* vanadium aluminum carbide MAX phase, aluminum-site germanium (Ge_Al), site fraction 1/8: r²SCAN lattice constant a 2.891 Å, lattice constant c 13.02 Å, mean distance from the doped site to its 12 nearest neighbours 2.788 Å, change in volume per atom -0.203 %
* ordered Zr₀.₅Ti₀.₅Se₁.₅Te₀.₅ in Pm, #6, tellurium-site arsenic (As_Te) (next to 2 Ti and 1 Zr), site fraction 1/4: r2SCAN+D3(BJ) lattice constant a 6.402 Å, lattice constant b 3.694 Å, lattice constant c 12.42 Å, mean distance from the doped site to its 3 nearest neighbours 2.595 Å, change in volume per atom -2.038 %
* Al₈Cr₄La in C2/m, #12, aluminum-site silicon (Si_Al) (14-fold site), site fraction 1/16: GGA-PBEsol lattice constant a 10.23 Å, lattice constant b 8.953 Å, lattice constant c 4.974 Å, mean distance from the doped site to its 14 nearest neighbours 2.875 Å, change in volume per atom -0.995 %
* Ga₅Cu₂Ba in Immm, #71, copper-site cobalt (Co_Cu), site fraction 1/8: r²SCAN lattice constant a 4.155 Å, lattice constant b 7.093 Å, lattice constant c 10.11 Å, mean distance from the doped site to its 7 nearest neighbours 2.439 Å, change in volume per atom -0.484 %
* Ga₄ZrSc in F-43m, #216, zirconium-site titanium (Ti_Zr), site fraction 1/4: r²SCAN lattice constant a 7.399 Å, mean distance from the doped site to its 16 nearest neighbours 3.085 Å, change in volume per atom -1.146 %
* ordered Sr₀.₇₅Ca₀.₂₅S in Cmmm, #65, sulfur-site nitrogen (N_S) (next to 1 Ca and 5 Sr), site fraction 1/16: HSE lattice constant a 8.392 Å, lattice constant b 11.86 Å, lattice constant c 4.164 Å, mean distance from the doped site to its 6 nearest neighbours 2.832 Å, change in volume per atom -1.892 %
* ordered Cd₀.₂Zn₀.₈O in Imm2, #44, oxygen-site arsenic (As_O) (next to 2 Cd and 2 Zn), site fraction 1/15: HSE lattice constant a 3.280 Å, lattice constant b 17.20 Å, lattice constant c 4.673 Å, mean distance from the doped site to its 4 nearest neighbours 2.473 Å, change in volume per atom 3.902 %
* Pt3Ni7 in C2/m: r²SCAN lattice constant a 13.18 Å, lattice constant b 3.665 Å, lattice constant c 5.150 Å, density 13.61 g/cm³, mean distance to the nearest neighbour 2.534 Å, β of the conventional cell 102.2 °
* AlTi₂C MAX phase in P6₃/mmc, #194, aluminum-site iridium (Ir_Al), 25% Ir-doped: r²SCAN lattice constant a 3.030 Å, lattice constant c 13.60 Å, mean distance from the doped site to its 12 nearest neighbours 2.873 Å, change in volume per atom -2.421 %
* AlB2-type TiB2 in P6/mmm, Br substituting for B, 1 in 16: r²SCAN lattice constant a 3.110 Å, lattice constant c 3.294 Å, mean distance from the doped site to its 3 nearest neighbours 2.117 Å, change in volume per atom 7.690 %
* Cu₄Sc₃Si₄ in C2/m, #12, silicon-site aluminum (Al_Si) (3-fold site), site fraction 1/12: r²SCAN lattice constant a 7.535 Å, lattice constant b 13.06 Å, lattice constant c 3.947 Å, mean distance from the doped site to its 3 nearest neighbours 2.434 Å, change in volume per atom 0.859 %
* Al₅Sc₄Ba in P4/mmm, #123: r²SCAN lattice constant a 3.497 Å, lattice constant c 17.74 Å
* HfZrSbAs in P63mc, Ta substituting for Zr, 1 in 8: r²SCAN lattice constant a 3.916 Å, lattice constant c 13.16 Å, mean distance from the doped site to its 6 nearest neighbours 2.772 Å, change in volume per atom -0.850 %
* Nb2Si3C5 in P3m1, Ge substituting for C (site 3 of 5), 1 in 20: r²SCAN lattice constant a 3.182 Å, lattice constant c 13.94 Å, mean distance from the doped site to its 4 nearest neighbours 2.394 Å, change in volume per atom 2.701 %
* V₂Te in P4/nmm, #129, tellurium-site nitrogen (N_Te), site fraction 1/8: r2SCAN+D3(BJ) lattice constant a 3.143 Å, lattice constant c 10.57 Å, mean distance from the doped site to its 9 nearest neighbours 2.641 Å, change in volume per atom -2.344 %
* magnesium orthovanadate in Cmce, #64, vanadium-site gold (Au_V), site fraction 1/4: GGA-PBEsol lattice constant a 6.174 Å, lattice constant b 11.62 Å, lattice constant c 8.189 Å, mean distance from the doped site to its 4 nearest neighbours 1.958 Å, change in volume per atom 2.486 %
* Cr₅V₄ in I4/mmm, #139: r²SCAN lattice constant a 8.683 Å, lattice constant c 2.881 Å, density 7.090 g/cm³, mean distance to the nearest neighbour 2.468 Å, shortest distance between two atoms 2.465 Å
* ordered Hf₀.₂Zr₀.₈Se₁.₄Te₀.₆ in P3m1, #156, zirconium-site bismuth (Bi_Zr) (site 1 of 4), 8.33% Bi-doped: r2SCAN+D3(BJ) lattice constant a 3.852 Å, lattice constant c 32.05 Å, mean distance from the doped site to its 6 nearest neighbours 2.984 Å, change in volume per atom 1.476 %
* IrRuBaO₆ in P312, #149: r²SCAN lattice constant a 5.317 Å, lattice constant c 5.523 Å, density 6.467 g/cm³, mean distance to the nearest neighbour 2.023 Å, mean distance from Ba to its 6 nearest neighbours 2.689 Å
* Ta3WCo8 in P3m1, Nb substituting for Ta (next to 12 Co, 1 Ta and 3 W), 1 in 9: r²SCAN lattice constant a 4.691 Å, lattice constant c 7.669 Å, mean distance from the doped site to its 16 nearest neighbours 2.781 Å, change in volume per atom 0.054 %
* ordered MoAs₀.₅P₀.₅ in P-6m2, #187: r²SCAN lattice constant a 3.283 Å, lattice constant c 6.533 Å
* PtY₂As₂, slab cut parallel to the (11-20) plane, thickness: approx. 8 Å, indexing: ordered cell: GGA-PBEsol lattice constant a 7.350 Å, lattice constant b 13.67 Å, mean distance to the nearest neighbour 2.679 Å, height between the outermost atoms 6.844 Å
* Cr in Pm-3n, Ta substituting for Cr (14-fold site), 1 in 32: r²SCAN lattice constant a 4.538 Å, mean distance from the doped site to its 14 nearest neighbours 2.686 Å, change in volume per atom 1.934 %
* ordered In₀.₇₅Ga₀.₂₅N in Cm, #8: r²SCAN lattice constant a 23.17 Å, lattice constant b 3.448 Å, lattice constant c 6.001 Å